Q: What does DFT-PBEsol give for YGaO3 (space group Imma) (remark: doubtful)?
A: The hole conductivity effective mass (directional harmonic mean) is 1.029 m_0.

Task: estimate the DFT-HSE06 result for Ti2FePd9 (space group P4/mmm).
Answer: ΔE_f -0.65 eV atom⁻¹